Simulation summary

tetragonal Mo3Fe3Ga2C2 in P-4m2, No. 115 by DFT-PBE → electronic density of states near the Fermi level (within about 0.2 eV) 0.818 states/eV per atom, near-E_F spin polarization -27.81 %, largest on-site spin moment 1.771 μB
Cu2In2S3Se in C2, +1% uniaxial strain along [010] by DFT (r2SCAN) → ΔE vs. the undeformed cell 0.298 meV per atom, uniaxial tensile stress (negative in compression) 0.441 GPa
rhombohedral RbTaO3 in R3m, No. 160 by MACE-MPA-0 (machine-learned potential) → energy relative to the Amm2 phase -0.02 meV per atom
RuNiAl2 in P4/mmm, +1.2% uniaxial strain along [001] by DFT (LDA) → average volume per atom 12.3 A^3/atom
rhombohedral K3NaCrCl6 in R-3m, No. 166, at 8 GPa by DFT (LDA) → magnetic moment 0.36 μ_B/atom
diamond-cubic Ge in Fd-3m by PBEsol+SOC (remark: doubtful) → electronic density of states near the Fermi level (within about 0.2 eV) 0.020 states/eV per atom
Si3N2P2 in Pm, on the lattice of Ge3N2P2 by DFT-PBE → nearest-neighbor distance averaged over all atoms 1.962 angstrom, average distance from the Si site to its first coordination shell 2.046 angstrom
orthorhombic Pb2SnS2Se in Imm2, No. 44 by DFT (LDA) → ΔH_f -0.53 eV/atom
monoclinic ZnSnO2 in Pm, No. 6, -0.75% biaxial strain in the (001) plane by DFT-PBE → ΔE vs. the undeformed cell 0.519 meV per atom, direction-averaged in-plane stress σ_ip (positive for tension) -0.581 GPa
trigonal Ga2AlN3 in P3m1, No. 156 by DFT (r2SCAN) → average volume per atom 11.1 A^3/atom
monoclinic ScGaAl2N4 in Pm, No. 6 by BLYP → ΔH_f -1.45 eV/atom
tetragonal GeSb2Se4 in I-4m2, No. 119, at 1.5 GPa by HSE03 (remark: doubtful: the step to a band edge, which was taken from another method's bands, may not hold here) → theoretical band gap 0.00 eV
Na2GaAlO4 in Pc by DFT (r2SCAN) → m_h* (harmonic average over directions) 3.140 mₑ
rhombohedral ordered W0.5Mo0.5B2 in R-3m, No. 166, +0.75% biaxial strain in the (10-10) plane by DFT-PBEsol → electronic density of states near the Fermi level (within about 0.4 eV) 0.288 states/eV per atom, ΔE vs. the undeformed cell 2.155 meV per atom, direction-averaged in-plane stress σ_ip (positive for tension) 5.558 GPa
triclinic Ga8SnGeO16 in P-1, No. 2 by GFN1-xTB (tight binding) → G_H 49.54 GPa, E_Hill 129.1 GPa, isotropic Poisson ratio (VRH) 0.302, longitudinal sound velocity v_l (polycrystalline) 5.605 km s⁻¹, shear sound speed (polycrystalline) 2.982 km s⁻¹, elastic Debye temperature θ_D 439.2 K
tetragonal ordered Hf0.5Ti0.5Se2 in P-4m2, No. 115 by MACE-MPA-0 (machine-learned potential) → lowest zone-center optical phonon frequency (negative if imaginary) -53.59 cm^-1